Simulation summary

Formula  Symmetry  Case  Functional  Result
SrGeMoO6  #149  -1.5% (11-20) biaxial strain  DFT-PBE  elastic strain energy 2.703 meV/atom; average in-plane stress (tensile positive) -1.981 GPa
Sn3SiO8  R-3  +1.6% biaxial strain in the (0001) plane  MACE-MPA-0 (machine-learned potential)  elastic strain energy 8.259 meV/atom; average in-plane stress (tensile positive) 7.702 GPa
GaAlN2  #156  +1.2% (0001) biaxial strain  DFT-PBE  elastic strain energy 4.144 meV/atom; average in-plane stress (tensile positive) 5.155 GPa
TiBr2  -  sheet, +1.2% uniaxial strain along the shortest lattice vector  SevenNet-0 (machine-learned potential)  elastic strain energy 0.660 meV/atom; uniaxial stress as force per unit width (positive for tension) 0.461 N/m
β-MoSi2  -  +1% (0001) biaxial strain  DFT-PBE  elastic strain energy 3.201 meV/atom; average in-plane stress (tensile positive) 3.811 GPa
beta-NaS  #194  +1% (0001) biaxial strain  DFT-PBEsol  elastic strain energy 0.981 meV/atom; average in-plane stress (tensile positive) 0.724 GPa
BaPbHfZrO6  #47  uniaxial strain ε = -1% along [010]  DFT-r2SCAN  elastic strain energy 1.060 meV/atom; longitudinal stress in uniaxial tension (+) or compression (−) -2.353 GPa
In4Se3  Pnnm  +3.6% biaxial strain in the (001) plane, other dimensions held  PET-OMAD-S (machine-learned potential)  elastic strain energy 13.32 meV/atom; average in-plane stress (tensile positive) 1.974 GPa
cubic RbZnF3  -  +2% biaxial strain in (110), no Poisson relaxation  PET-OMAD-S (machine-learned potential)  elastic strain energy 5.855 meV/atom; average in-plane stress (tensile positive) 3.222 GPa
SiO2  C2/c  -1.5% uniaxial strain along [010]  non-SCC DFTB (tight binding)  elastic strain energy 0.396 meV/atom; longitudinal stress in uniaxial tension (+) or compression (−) -0.610 GPa
PtAg3  #221  +0.75% (001) biaxial strain  SevenNet-l3i5 (machine-learned potential)  elastic strain energy 0.687 meV/atom; average in-plane stress (tensile positive) 0.827 GPa
wurtzite InSb  #186  +1% (0001) biaxial strain  DFT (LDA)  elastic strain energy 1.976 meV/atom; average in-plane stress (tensile positive) 0.945 GPa